DFT results

HSE06 on r²SCAN geometries gives a Ga atom (bonded to 4 O; 3.22 Å from the defect) at interstitial H (charge +1; as a hydroxyl; nearest metals Zn at 2.5 Å, In at 2.6 Å, Ga at 2.9 Å, Zn at 2.9 Å and Zn at 3.1 Å) in amorphous InGaZnO4 generated with a cooling rate of 3 K/ps (remark: such values missed their lab check; a learned potential made the glass; includes a lasting rearrangement of the glass) a ⁷¹Ga NMR quadrupolar coupling parameter C_Q of -13.9 MHz.